Simulation summary

PBEsol gives Mg4Al2Ta2SeN7 (space group Cm) (close pair) an E(pair) − E(isolated defects) of 0.162 eV.
PBEsol predicts that ordered Ge1.5Si15.5Ga (space group Cm, no. 8) (close pair) (remark: doubtful) has an E(pair) − E(isolated defects) of 0.074 eV.
HSE03 predicts that Pd2Ir19Hf14Sc14 (space group P1, no. 1) (close pair) (remark: doubtful: it includes the strain energy of another functional's geometry) has an E(pair) − E(isolated defects) of -0.035 eV.
r2SCAN gives Pt8ZrSn7 (space group C2/m) (close pair) (remark: doubtful) an E(pair) − E(isolated defects) of 0.003 eV.
PBEsol gives Cs3Ca3SeI8 (space group P1) (close pair) (remark: doubtful: the reference from which the result counts may be unsound) an E(pair) − E(isolated defects) of -1.643 eV.
r2SCAN predicts that BiHg5Te6 (space group P1, no. 1) (close pair) (remark: doubtful: it includes the strain energy of another functional's geometry) has an E(pair) − E(isolated defects) of -0.269 eV.
r2SCAN gives In15V (space group C2, no. 5) (far pair) (remark: doubtful: the cell, or its vacuum, may be too small for this result) an E(pair) − E(isolated defects) of -0.133 eV.
EAM (force field) gives Al6Pt9Pd (space group Cm, no. 8) (close pair) an E(pair) − E(isolated defects) of -0.018 eV.